Calculated properties

| crystal | functional | remark | result |
|---|---|---|---|
| reaction Hf(N(CH3)2)* → Hf* + N(CH3)2* on Si-terminated HfSi(210) (axes b < c < a) | rev-vdW-DF2 | - | stretched Hf-N bond length in the TS geometry (bond breaking) 3.25 angstrom; magnitude of the imaginary frequency at the transition state in the rigid-slab approximation 55 cm⁻¹; net charge on the adsorbate at the saddle point (Bader partitioning) 0.15 e; change in forward activation energy on including zero-point energy -0.02 eV |
| the gas-phase dissociative electron attachment e⁻ + Sn(NMe2)2 → Sn(NMe2) + NMe2⁻ | r2SCAN-D4//ωB97X-D3(BJ) | not checked against measurements | minimum energy thermochemically required for the reaction at 0 K 1.94 eV |